First-principles data

We ran HSE06 on PbZnP8 (space group P4/nmm) and found that its computed Eg (direct) is 0.58 eV.
When Al2LiO4H (space group P-3m1) is calculated with r2SCAN, the mean atomic volume is 8 Å^3/atom.
When Os3Y2Ge5 (space group C2/c) is calculated with r2SCAN, the formation energy per atom is -0.5 eV per atom.
We ran Boltzmann equation in the hybrid HSE06, with K's mass set to 156 on NiKO2 (space group C2/m) (temperature: 300, mass of: K, mass: 156.0) and found that its HSE06-BTE average phonon linewidth normalized by frequency at 300 K with mass substitution on one element is 3.99 %, its relative coherence contribution to the lattice thermal conductivity at 300 K (BTE, HSE06, mass of one element modified) is 2.96 %, its HSE06-BTE ratio of four-phonon to total scattering for heat-conducting modes at T = 300 K, with the mass of one atomic species altered is 18.6 % and its phonon mean free path at 50% cumulative lattice thermal conductivity at 300 K (BTE, HSE06, one element's mass changed) is 9.1 nm.
When RuIrSb5Te (space group C2/m) is calculated with r2SCAN, the mean atomic volume is 25 Å^3/atom.
We ran r2SCAN+D4 on the (100) surface of tolovkite (IrSbS) (space group P213) and found that its surface energy is 1.5 J m⁻².
We ran r2SCAN on PdAu3Be4 (space group R3) and found that its Allen-Dynes logarithmic average frequency ωln calculated with the r2SCAN functional is 19.0 meV, its clean-limit London penetration depth (r2SCAN) is 42 nm, its r2SCAN superconducting coherence length in the clean limit is 218 nm, its relative spread of the superconducting gap Δk across the Fermi surface in r2SCAN is 45 % and its λ⟨ω²⟩ (r2SCAN) is 500 meV².
We ran r2SCAN on Ta2HfC2 (space group R-3m) and found that its crystallographic density Dx is 14.13 g/cc, its energy relative to competing phases is -4 meV/atom, its cohesive energy (E_coh) is 8.36 eV per atom and its N(EF) is 0.18 per eV per atom.